DFT results

Within PBEsol+DMFT, MnNi₅ in Cmmm is found to have a long-time d-shell moment in the paramagnet (maximum over sites) of 3.369 μ_B and a highest instantaneous on-site magnetic moment of the d electrons of 3.567 μ_B.
Within SevenNet-l3i5 (machine-learned potential), AlNbO4 in P21212 (-0.5% biaxial strain in the (100) plane) is found to have a volume per atom of 10.5 Å³/atom.
Experiment gives GaAs (F-43m) a Poisson's ratio of 0.24. Experiment gives GaAs (phase not stated) a shear modulus of 46.6 GPa (isotropic average). Experiment gives GaAs (zincblende, F-43m) a Young's modulus of 120.4 GPa (isotropic polycrystal average). Within GFN1-xTB (tight binding), SC16 GaAs is found to have a Hill shear modulus of 33.51 GPa, an aggregate Young's modulus Y (VRH) of 83.47 GPa, an elastic stiffness constant C11 of 100.8 GPa, an elastic stiffness constant C12 of 31.50 GPa, an elastic stiffness constant C44 of 32.77 GPa and a Poisson's ratio (Voigt–Reuss–Hill average) of 0.245.
Au₄Ga₃Sb₃ in P3m1 was studied in GGA-PBEsol, where its lowest ω_opt(Γ) (< 0 if imaginary) equals 22.80 1/cm.
Sc₂MnCo₃ in P3̄m1 (at the lattice parameters of Sc₂MnRh₃) was studied in GGA-PBEsol, where its magnetization M equals 0.79 μB per atom.
Mn₂N in P6₃/mmc was studied in TM (remark: doubtful: the cell isn't fully relaxed), where its formation enthalpy equals -0.32 eV atom⁻¹.
Ti3Co3Ge2Si in P-62m (-1% uniaxial strain along [11-20]) was studied in GGA-PBEsol, where its density of electronic states g(E) within roughly 0.2 eV on either side of the Fermi level equals 0.813 states/eV per atom, its largest on-site spin moment equals 0.002 μ_B, its total energy per atom referenced to zero strain equals 0.915 meV/atom and its uniaxial stress (tension positive) equals -2.266 GPa.
Within rev-vdW-DF2, Pt₂ZrS₃Te₃ in P3m1 is found to have a volume per atom of 23.2 Å³/atom.
Within GGA-PBEsol, LuSc₃Ru₆Ni₂ in R3m is found to have a formation enthalpy of -0.39 eV atom⁻¹.
Within LDA, PtV2Ge4 in R-3m (remark: doubtful: it includes the strain energy of another functional's geometry) is found to have a formation enthalpy of -0.11 eV atom⁻¹.
Within HLE17, GeSnTe₂ in P4/mmm (+3% [001]/[110] shear strain) is found to have a calculated band gap of 0.00 eV.
GdY₃Lu₄O₁₂ in Pm was studied in HISS, where its hole effective mass m_h* harmonically averaged over directions equals 0.887 mₑ and its largest on-site spin moment equals 6.921 μ_B.